- MnGeON (P4/nmm): r2SCAN+rVV10 Pugh ratio (K/G) 1.84, v$_{l}$ 4.46 km/s, transverse acoustic velocity 2.50 km/s, average acoustic velocity 2.79 km/s, Debye temperature 347 K, theoretical minimum κ$_{L}$ 0.92 W m-1 K-1